DFT results

Crystal & Symmetry & Case & Theory & Remark & Result & experimental value \\
\hline
Ta3W5Mo4 & C2/m & - & GGA-PBEsol & - & net magnetic moment μ 0.00 Bohr magnetons per atom & - \\
Ru4Ir6Sb11Te9 & P1 & - & r²SCAN+rVV10 & - & volume 22.3 Å³/atom & - \\
A15 Mo3Ge & Pm-3n & (211) surface & r²SCAN & - & surface energy per unit area 2.55 J m-2 & - \\
Ga2S3 & Cmc21 & (100) surface & r²SCAN & - & surface energy per unit area 0.40 J m-2 & - \\
Lu4Pd3 & I4/mmm & (110) surface & r²SCAN & - & work function 3.35 eV & - \\
AlB2-type lutetium diboride & - & - & r²SCAN & - & crystal density 9.79 g/cm3; energy relative to the most stable decomposition products -170 meV/atom; cohesive energy 6.34 eV per atom; electronic density of states at the Fermi level N(EF) 0.26 per eV per atom & density 9.656 g/cm³ (X-ray density) \\
LiHg33Ga3Se36 & P31m & - & r²SCAN+rVV10 & - & formation energy per atom -0.26 eV per atom & - \\
Sr3LaAl8 & Cmcm & - & r²SCAN & the magnetic order is undecided & highest magnetic moment on any atom 0.14 μ_B; net magnetization 0.03 T; magnitude of the spin polarization at the Fermi level 26 % & - \\